Simulation summary

formula & system & theory & remark & result \\
\hline
O vacancy near the Al$_2$O$_3$/As-terminated In$_{0.5}$Ga$_{0.5}$As(001) interface & 3.6 Å into the amorphous Al2O3 from interface 2, the lower As-terminated (001) face of In0.5Ga0.5As against Al2O3, at a site bonded to 3 Al & DFT (r2SCAN) & one site in one model; a metastable level in HSE06; includes a wider rearrangement of the stack; not converged with the cell's size; the same calculation in HSE06 missed its lab check & thermodynamic charge-state transition energy (+1/0) from the valence band top of In$_{0.5}$Ga$_{0.5}$As 0.07 eV \\
a Ga vacancy near the interface of pseudomorphic In0.5Ga0.5As on InP(001) & 8.1 Å into the In0.5Ga0.5As from interface 1, at a site bonded to 4 As & TASK & one site in one model; the defect moves or rebonds away from this site; not converged with the cell's size; the same calculation in HSE06 missed its lab check & thermodynamic charge-state transition energy (+1/-3) from the valence band top of In$_{0.5}$Ga$_{0.5}$As 0.43 eV \\